Task: estimate the r2SCAN result for PtB in I41/amd.
Answer: density 15.68 g/cm³, mean distance to the nearest neighbour 2.016 Å, lattice constant a 3.435 Å, lattice constant c 14.79 Å and mean distance from the Pt site to its 7 nearest neighbours 2.433 Å
In the lab, PtB (hexagonal, P63/mmc) shows a density of 17.25 g/cm³ (theoretical density).

Task: estimate the r2SCAN result for Ag4S3O3 in P1.
Answer: density 5.697 g/cm³, mean distance to the nearest neighbour 2.115 Å, lattice constant a 4.194 Å, lattice constant b 5.941 Å, lattice constant c 7.326 Å and mean distance from O to its 2 nearest neighbours 2.028 Å

Task: estimate the r2SCAN result for HgSn2Se2Te in P3m1.
Answer: density 7.276 g/cm³, mean distance to the nearest neighbour 2.987 Å, lattice constant a 4.305 Å, lattice constant c 10.29 Å and mean distance from the Hg site to its 6 nearest neighbours 3.016 Å

Task: estimate the r2SCAN result for pyrite-type SiN2 (+0.5% uniaxial strain parallel to [110]).
Answer: density 4.240 g/cm³, mean distance to the nearest neighbour 1.613 Å, shortest distance from Si to its first shell of neighbours 1.892 Å, longest distance from Si to its first shell of neighbours 1.899 Å and mean transverse strain -0.051 %

Task: estimate the r2SCAN result for Ca6Ni2PdIn3 in Cmmm.
Answer: density 4.633 g/cm³, mean distance to the nearest neighbour 3.070 Å, lattice constant a 4.978 Å, lattice constant b 14.91 Å, lattice constant c 7.810 Å and mean distance from Pd to its 8 nearest neighbours 3.018 Å

Q: What does HSE06 give for Cd3MgS3Te in R3m?
A: The density is 4.490 g/cm³, the mean distance to the nearest neighbour is 2.545 Å, the lattice constant a is 8.475 Å, the lattice constant c is 10.44 Å and the mean distance from the Mg site to its 4 nearest neighbours is 2.544 Å.

Q: What does r2SCAN give for Ta5Zn in P-62m?
A: The density is 15.12 g/cm³, the mean distance to the nearest neighbour is 2.901 Å, the lattice constant a is 5.033 Å, the lattice constant c is 4.857 Å and the mean distance from the Ta site to its 12 nearest neighbours is 2.928 Å.

Task: estimate the HSE06 result for Al3GaAsSb3 in Pmm2.
Answer: density 4.441 g/cm³, mean distance to the nearest neighbour 2.572 Å, lattice constant a 4.280 Å, lattice constant b 8.562 Å, lattice constant c 6.029 Å and mean distance from Ga to its 4 nearest neighbours 2.593 Å

Task: estimate the r2SCAN result for Y2Pt2Ni in Immm.
Answer: density 10.54 g/cm³, mean distance to the nearest neighbour 2.691 Å, lattice constant a 4.252 Å, lattice constant b 5.588 Å, lattice constant c 8.307 Å and mean distance from the Ni site to its 4 nearest neighbours 2.559 Å

Q: What does r2SCAN give for AuGa4AlSb6 in P3m1?
A: The density is 5.895 g/cm³, the mean distance to the nearest neighbour is 2.654 Å, the lattice constant a is 4.326 Å, the lattice constant c is 21.44 Å and the mean distance from the Au site to its 4 nearest neighbours is 2.681 Å.

Task: estimate the r2SCAN result for Ni4In7Sn in P-43m.
Answer: density 8.185 g/cm³, mean distance to the nearest neighbour 2.659 Å, lattice constant a 6.169 Å, mean distance from Sn to its 4 nearest neighbours 2.635 Å and mean distance from In to its 4 nearest neighbours 2.677 Å

Task: estimate the r2SCAN result for CaMgTi4O8 in Amm2.
Answer: density 4.454 g/cm³, mean distance to the nearest neighbour 2.036 Å, lattice constant a 10.00 Å, lattice constant b 2.964 Å, lattice constant c 9.655 Å and mean distance from Ca to its 6 nearest neighbours 2.333 Å

Task: estimate the r2SCAN+D3(BJ) result for HfZrTiO6 in P3m1.
Answer: density 5.769 g/cm³, mean distance to the nearest neighbour 2.062 Å, lattice constant a 3.166 Å, lattice constant c 13.71 Å and mean distance from the O site to its 3 nearest neighbours 2.062 Å

Task: estimate the HSE06 result for Au2CdSiS4 in I-42m.
Answer: density 6.262 g/cm³, mean distance to the nearest neighbour 2.290 Å, lattice constant a 5.604 Å, lattice constant c 11.19 Å and mean distance from Au to its 4 nearest neighbours 2.513 Å

Task: estimate the r2SCAN result for Ti2WNi in P4/mmm.
Answer: density 9.560 g/cm³, mean distance to the nearest neighbour 2.665 Å, lattice constant a 3.115 Å, lattice constant c 6.056 Å and mean distance from the Ni site to its 14 nearest neighbours 2.841 Å

Task: estimate the r2SCAN result for Ta2TiMoP4 in P3m1.
Answer: density 8.516 g/cm³, mean distance to the nearest neighbour 2.493 Å, lattice constant a 3.284 Å, lattice constant c 13.14 Å and mean distance from the Ti site to its 6 nearest neighbours 2.522 Å

Task: estimate the PBEsol result for SrPt2Ga3 in P6/mmm.
Answer: density 10.31 g/cm³, mean distance to the nearest neighbour 2.714 Å, lattice constant a 5.565 Å, lattice constant c 4.124 Å and mean distance from the Ga site to its 8 nearest neighbours 2.698 Å

Task: estimate the r2SCAN result for La2Co4SbAs3 in Amm2.
Answer: density 7.920 g/cm³, mean distance to the nearest neighbour 2.530 Å, lattice constant a 5.891 Å, lattice constant b 5.880 Å, lattice constant c 10.41 Å and mean distance from As to its 4 nearest neighbours 2.334 Å

Q: What does r2SCAN give for MnCu2Ga in P4/mmm (remark: not the ground state)?
A: The density is 8.039 g/cm³, the mean distance to the nearest neighbour is 2.638 Å, the lattice constant a is 3.731 Å, the lattice constant c is 3.736 Å and the mean distance from the Cu site to its 8 nearest neighbours is 2.639 Å.

Q: What does r2SCAN give for Ga2Al2PN3 in P3m1?
A: The density is 4.241 g/cm³, the mean distance to the nearest neighbour is 1.978 Å, the lattice constant a is 3.308 Å, the lattice constant c is 11.01 Å and the mean distance from the N site to its 4 nearest neighbours is 1.979 Å.

Q: What does r2SCAN give for Sc4MgZn3Sn4 in Imm2?
A: The density is 5.937 g/cm³, the mean distance to the nearest neighbour is 2.802 Å, the lattice constant a is 4.615 Å, the lattice constant b is 13.10 Å, the lattice constant c is 8.100 Å and the mean distance from the Mg site to its 3 nearest neighbours is 2.722 Å.

Task: estimate the r2SCAN result for Co2NiCu3Sn6 in R-3.
Answer: density 8.477 g/cm³, mean distance to the nearest neighbour 2.550 Å, lattice constant a 6.950 Å, lattice constant c 15.16 Å, mean distance from Ni to its 8 nearest neighbours 2.587 Å and mean distance from Co to its 8 nearest neighbours 2.567 Å

Q: What does r2SCAN give for CoNiVSi3 in I212121?
A: The density is 5.394 g/cm³, the mean distance to the nearest neighbour is 2.314 Å, the lattice constant a is 5.368 Å, the lattice constant b is 5.378 Å, the lattice constant c is 10.78 Å and the mean distance from Co to its 8 nearest neighbours is 2.317 Å.

Task: estimate the r2SCAN result for LiThNTe in R-3m.
Answer: density 7.320 g/cm³, mean distance to the nearest neighbour 2.474 Å, lattice constant a 4.182 Å, lattice constant c 34.20 Å and mean distance from the Te site to its 4 nearest neighbours 2.686 Å